Computed values

When Hf2ZrTiAsS7 [P1, No. 1] (two solute atoms far from each other) is calculated with HSE06+D3(BJ) (remark: doubtful: it includes the strain energy of another functional's geometry), the pairwise interaction energy ΔE_int (positive = repulsive) is -0.400 eV.

When Ga7AlSiAs7 [P1, No. 1] (close dopant pair) is calculated with PBEsol+D3(BJ) (remark: doubtful: it includes the strain energy of another functional's geometry), the pairwise interaction energy ΔE_int (positive = repulsive) is -0.003 eV.